| compound | case | theory | remark | result |
|---|---|---|---|---|
| a 4-layer stack of WSi2N4 in AbBcBbA BcCaCcB CaAbAaC BcCaCcB stacking | sites lettered from the bottom, anions in capitals | rev-vdW-DF2 | not checked against measurements; this method probably binds layers somewhat too strongly | interlayer binding energy per van der Waals gap 23.63 meV/Å² |
| a bilayer of ZrSSe (Se-Zr-S from the bottom) on PtSe2 sliding from AbC AbC to AbC BcA stacking | sites lettered from the bottom, anions in capitals, strained to a common lattice | optB86b-vdW | not checked against measurements; sensitive to the choice of valence shells | interlayer binding energy for AbC AbC stacking 24.00 meV/Å²; barrier for layer sliding away from the AbC AbC registry 40.19 meV per unit cell; area-normalized sliding barrier from AbC AbC stacking 3.373 meV/Å²; sliding barrier relative to AbC BcA stacking 5.98 meV per unit cell; τ_max for interlayer sliding out of AbC AbC stacking 684 MPa |
| parallel MoSi2N4 bilayer sliding from AbBcBbA BcCaCcB to AbBcBbA CaAbAaC stacking | +4% equibiaxial strain, bottom-up stacking notation, uppercase anions | optB86b-vdW | not checked against measurements; this method probably binds layers somewhat too strongly | interlayer binding energy E_b 27.08 meV/Å²; sliding barrier ΔE 16.28 meV per unit cell; interlayer slip barrier per unit interface area 2.063 meV/Å² |
| 5-layer WSe2 with stacking sequence AbA-BcB-AbA-BaB-CbC | stacking written from the bottom layer up, anion sites capitalized | optB86b-vdW | not checked against measurements; sensitive to the choice of valence shells | interlayer binding energy per van der Waals gap 24.98 meV/Å² |
| a bilayer of MoSSe (S-Mo-Se from the bottom) on MoSSe (Se-Mo-S from the bottom) sliding from AbA BcB to AbA CaC stacking | at +2% biaxial strain, sites lettered from the bottom, anions in capitals | rev-vdW-DF2 | not checked against measurements; sensitive to the choice of valence shells | interlayer binding energy E_b 22.51 meV/Å²; sliding barrier ΔE 18.87 meV per unit cell; interlayer slip barrier per unit interface area 2.010 meV/Å²; maximum interfacial shear stress between the sliding layers 535 MPa |
| bilayer of H-WSTe (S-W-Te from the bottom) sliding from AbA BaB to AbA CbC stacking | stacking written from the bottom layer up, anion sites capitalized | rev-vdW-DF2 | not checked against measurements; rough, as the gap is nearly or fully closed; sensitive to the choice of valence shells | layer-layer binding energy in the AbA BaB registry 24.24 meV/Å²; interlayer sliding barrier starting from the AbA BaB configuration 33.05 meV per unit cell; energy barrier per unit area for sliding out of AbA BaB stacking 3.408 meV/Å²; sliding energy barrier from AbA CbC stacking 3.45 meV per unit cell; interlayer τ_max (sliding from AbA BaB) 677 MPa |
| three-layer WS2/MoS2/WS2 vdW heterostack with stacking order AbA-BcB-CaC (lowest layer first) | stacking sequence read from the bottom up, capital letters denote anions, lattice-matched by strain | optB86b-vdW | not checked against measurements; this method probably binds layers somewhat too strongly | interlayer binding energy per van der Waals gap 25.13 meV/Å² |
| a bilayer of GaSe-type GaInS2 (S-Ga-In-S from the bottom) on HfSe2 sliding from AbC AccA to AbC BaaB stacking | sites lettered from the bottom, anions in capitals, strained to a common lattice | r2SCAN+rVV10 | not checked against measurements | interlayer binding energy (in AbC AccA stacking) 16.12 meV/Å²; sliding barrier out of AbC AccA stacking 19.57 meV per unit cell; ΔE/A for sliding out of AbC AccA stacking 1.626 meV/Å²; ΔE_slide out of AbC BaaB stacking 9.37 meV per unit cell |